Simulation summary

Sb2S2Se in Pnnm / DFT-LDA (remark: doubtful: it includes the strain energy of another functional's geometry) / energy of formation -0.25 eV per atom
OS8 in Pca21 / HSE06+D3(BJ) / calculated smallest direct gap 3.395 eV
C12H8AgN5O3 in C2 / r2SCAN+D3(BJ)-ATM / mean electron mass 2.57 electron masses
AlCd2In3O8 in R-3m / r²SCAN / volume 13.0 Å³ per atom
Ag4Mo in I4/mmm, in the unit cell of MoPt4 / TM (remark: doubtful) / density of states within about 0.2 eV of the Fermi level 0.412 states/eV per atom
HfCo2Al in P4/mmm / MACE-MPA-0 (machine-learned potential) / elastic constant C44 95.79 GPa / Poisson's ratio (Hill average) 0.301 / longitudinal speed of sound in a polycrystal 5.343 km/s / transverse speed of sound in a polycrystal 2.849 km/s / elastic Debye temperature 397.0 K
Ge2Pt2Zn in P-3m1, 4 GPa / GGA-PBEsol / density of states within about 0.2 eV of the Fermi level 0.425 states/eV per atom
BiLi5O5 in C2/m / HSE / calculated smallest direct gap 3.708 eV / hole mass (harmonic mean over directions) 1.077 m_e